First-principles data

DFT-r2SCAN run on Mg3ZnGe2O8 in R-3m, no. 166 finished: ε(0) = 9.1
DFT-r2SCAN run on Na2MgHgF6 in R3, no. 146, +1% uniaxial strain parallel to [1-100] finished: ε(0) = 6.4
DFT-r2SCAN run on magnesium hexafluorostannate in R-3, no. 148 finished: ε(0) = 4.8
DFT-r2SCAN run on K3RbGe2As4 in Cm, +1% uniaxial strain along [100] (remark: doubtful) finished: ε(0) = 10.7
DFT-r2SCAN run on InCdGaF6 in P312, no. 149, (0001)-plane biaxial strain: +3.6% finished: ε(0) = 12.6
r2SCAN+D3(BJ)-ATM run on Ba3SiSe3SO in Cm finished: ε(0) = 12.1
DFT-PBEsol run on Hf2TiO6 in C2/m, no. 12 finished: ε(0) = 23.0
DFT-PBEsol run on Li3PSSe3 in Cm finished: ε(0) = 8.1